According to hybrid DFT (HSE06), CsLi₂Cl₃ (space group P-4m2, tetragonal) (remark: doubtful: two programs disagree under PBEsol) has a conduction-band effective mass of 0.42 mₑ. At the MACE-MPA-0 (machine-learned potential) level, CoCu₂AuIn₂ (space group P-4m2, tetragonal) (remark: without LO-TO splitting) shows a highest Γ-point phonon frequency of 175 cm-1. At the PBEsol+DMFT level, Zn₂Fe₃Ge (space group R-3m, rhombohedral) shows a maximum dynamically screened moment of a d shell in the paramagnetic state of 1.509 Bohr magnetons, a largest equal-time local magnetic moment of any d shell of 2.149 Bohr magnetons and a quasi-particle mass in units of the bare band mass of 3.924. According to rVV10, NiTa₂Br₁₂ (space group P-1, triclinic) has a formation energy of -1.08 eV/atom. At the PET-OMat-S (machine-learned potential) level, Mg6MnAs2 (space group P-62m) (remark: without LO-TO splitting) shows a highest Γ-point phonon frequency of 302 cm-1. At the SCAN level, Ta3Al4 (space group I4/mmm) shows a density of states N(E) averaged over approximately E_F ± 0.2 eV of 0.660 states/eV per atom. According to hybrid DFT (HSE06), Hf₂TiS₆ (space group P-31m, trigonal) has a computed energy gap of 1.39 eV. According to DFT-PBEsol, VZnCd₂Al₃ (space group C2/m, monoclinic) (remark: without LO-TO splitting) has a highest Γ-point phonon frequency of 384 cm-1.